Sn₃SSe₅ (P3m1), neutral antisite S on the Se sublattice (site 2 of 5), relative to the pure elements, supercell of 36 atoms by PET-OMAD-S (machine-learned potential) (remark: doubtful: it includes the strain energy of another functional's geometry) => energy of formation -0.13 eV
Ge₄STe₃ (Pm), neutral antisite Te on the Ge sublattice (site 4 of 4), relative to the pure elements, supercell of 32 atoms by MACE-MPA-0 (machine-learned potential) => energy of formation 0.72 eV
MgAg (R3̄m), neutral O interstitial defect, 32-atom cell, Ag-rich growth conditions by DFT-LDA => energy of formation -3.36 eV
Si₅C₃ (P4̄3m), neutral C self-interstitial, 32-atom cell, C-rich growth conditions by r2SCAN+rVV10 (remark: doubtful: it includes the strain energy of another functional's geometry) => energy of formation 1.64 eV
kyanite (Al₂SiO₅), neutral Al vacancy (site 3 of 4), relative to the pure elements, supercell of 32 atoms by PET-OMat-S (machine-learned potential) => energy of formation 12.50 eV
TiAgAl₂ (P4/mmm), neutral Al vacancy, relative to the pure elements, supercell of 32 atoms by PET-OMat-S (machine-learned potential) => energy of formation 1.72 eV
Al2BAs3 (P3m1), neutral As-on-Al antisite (site 2 of 2), 24-atom cell, from the pure elements by GGA-PBE => energy of formation 2.23 eV
scheelite-type PbMoO₄, neutral O vacancy, relative to the pure elements, supercell of 24 atoms by GGA-PBEsol => energy of formation 5.24 eV
TaNb₇N₈ (Fmm2), neutral N vacancy (site 3 of 3), relative to the pure elements, supercell of 32 atoms by r²SCAN => energy of formation 4.95 eV
phenacite-type Ge₃N₄, neutral N vacancy (site 2 of 2), 28-atom cell, Ge-rich growth conditions by MS2 (remark: doubtful: it includes the strain energy of another functional's geometry) => energy of formation 2.68 eV
NaLiNb₂O₆ (R3), neutral antisite Na on the Li sublattice, relative to the pure elements, supercell of 40 atoms by vdW-DF-cx (remark: doubtful: it includes the strain energy of another functional's geometry) => energy of formation 0.55 eV
Zn₆S₅Se (P3m1), neutral Zn vacancy (site 4 of 6), relative to the pure elements, supercell of 36 atoms by MACE-MPA-0 (machine-learned potential) => energy of formation 3.65 eV
Ga₄Se₃S (Imm2), neutral Ga vacancy (site 1 of 4), relative to the pure elements, supercell of 32 atoms by PBE+D3(BJ) => energy of formation 2.32 eV
BaIn4Si3 (P4/mmm), neutral In-on-Si antisite (8-fold site), 32-atom cell, from the pure elements by DFT-LDA (remark: doubtful: it includes the strain energy of another functional's geometry) => energy of formation -0.80 eV
SrCaBr₄ (R3̄m), neutral Ca vacancy, relative to the pure elements, supercell of 24 atoms by PET-OMat-S (machine-learned potential) => energy of formation 7.48 eV
rutile-type RuO₂, neutral O self-interstitial, 24-atom cell, Ru-rich growth conditions by MACE-MPA-0 (machine-learned potential) => energy of formation 4.09 eV